Computed values

Ga$_2$O$_3$ in the amorphous state, Ga atom (bonded to 5 O; 3.76 Å from the defect) at interstitial H (charge -1; as H on metal; nearest metals Ga at 1.6 Å, Ga at 2.5 Å, Ga at 2.6 Å, Ga at 2.8 Å and Ga at 3.7 Å)
functional: HSE06 on r²SCAN geometries
remark: such values missed their lab check; a learned potential made the glass; usually not the lowest form at this charge; includes a lasting rearrangement of the glass
C_Q(⁷¹Ga): 8.6 MHz

beta-Si3N4 (P63/m), B on Si's site next to C on Si's site, charge 0, spin 1/2, about C1 symmetry, nucleus: B with 4 N at 1.56 to 1.80 Å, part of the defect, 4.08 Å from the atom with the most spin
functional: HSE06
remark: in a test radical the isotropic part was over 25% off the all-electron value
smallest-magnitude principal value of the ¹¹B hyperfine tensor: -0.32 MHz
intermediate-magnitude principal value of A(¹¹B): -0.35 MHz
largest-magnitude principal value of the ¹¹B hyperfine tensor: 0.58 MHz
core-polarization correction to the ¹¹B Fermi-contact hyperfine coupling: -0.01 MHz